First-principles data

1. ScZr2Zn6 (P6/mmm): DFT (r2SCAN) unit-cell edge length a 7.421 Å, unit cell dimension c 3.218 Å, density 6.704 g/cc, average nearest-neighbor distance 2.631 Å, min. internuclear distance 2.470 Å
2. scheelite-type strontium molybdate(VI) (I4_1/a), cobalt dopant on a molybdenum site, site fraction 1/8: DFT (r2SCAN) unit-cell edge length a 5.394 Å, unit cell dimension c 12.01 Å, avg. dopant–NN distance (4 neighbors) 1.676 Å, volume change per atom -0.446 %
3. SnGeSi10 (P3m1), aluminum dopant on a silicon site (site 9 of 10), site fraction 1/40: DFT (r2SCAN) unit-cell edge length a 3.922 Å, unit cell dimension c 19.37 Å, avg. dopant–NN distance (4 neighbors) 2.427 Å, volume change per atom 0.335 %
4. Cs5CuO2Te (P4/mmm), zinc dopant on a copper site, site fraction 1/4: DFT (r2SCAN) unit-cell edge length a 5.997 Å, unit cell dimension c 9.599 Å, avg. dopant–NN distance (2 neighbors) 1.746 Å, volume change per atom 1.473 %